First-principles data

crystal	symmetry	system	theory	result
MnCo4Al5	P4/mmm	-	r²SCAN	largest atomic magnetic moment 2.74 μB; saturation magnetic polarisation Js 0.00 T; unsigned degree of spin polarisation at EF 0.00 %; E(lowest non-FM order) − E(FM) -5 meV per magnetic atom
gallium(III) arsenate	I-4, No. 82	-	r²SCAN	rigidity modulus 16 GPa; elastic modulus 39 GPa
Ba16InAl7TaSb7S40	Cm	-	HSEsol	calculated band gap in the presence of spin-orbit coupling 1.59 eV; mass density 4.17 g/cc; decomposition energy ΔEd (compound minus competing phases) 26 meV atom⁻¹
BCNa	P63/mmc, No. 194	interstitial hydrogen atom	r²SCAN, against HSE06's band edges	position of the defect's donor level below E_CBM 0.61 eV; trap depth of the deepest defect level, relative to the nearest band edge 0.61 eV; acceptor charge transition level referenced to the VBM 0.86 eV; E_f(H_i⁺, EF = E_VBM) 1.42 eV
AcO4V	Cmce, No. 64	-	HSE06	calculated minimum direct band gap 4.79 eV; calculated band gap in the presence of spin-orbit coupling 4.76 eV
CoO3PScSr2	P4/nmm, No. 129	-	r²SCAN	bulk modulus 106 GPa
Se31Sr32	Pm-3m, No. 221	-	r²SCAN	net magnetic moment μ 0.00 μ_B/atom
Ba3Y2O5F2	I4/mmm	-	HSE06	calculated band gap 5.22 eV